DFT results

With r2SCAN+rVV10, we obtain for a surface F atom (bonded to Hf; accepting an H bond from O; 1.6 Å below the adsorbate-free surface's top heavy atom) beside intact adsorbed EtOH on am-HfO₂ with a surface F concentration of 6.7 at./nm² (θ = 0.84 nm⁻²) (remark: one small patch, and a learned potential made the glass; the surface is metastable, as it has a lower form; a bond of the surface opens) an internuclear distance of the fluorine-hafnium bond of 1.98 Å and a H···A contact length of the accepted hydrogen bond (D = O) of 1.65 Å.